BeGa2GeN4 (space group #111) by r2SCAN meta-GGA → formation energy -0.68 eV/atom
Ag2ZnI4 (space group #227) by r2SCAN+rVV10 → formation energy -0.40 eV/atom
CoSbS (space group Pca21) by r2SCAN+rVV10 → formation energy -0.38 eV/atom
SbBO3 (space group R-3c) by r2SCAN meta-GGA → formation energy -1.81 eV/atom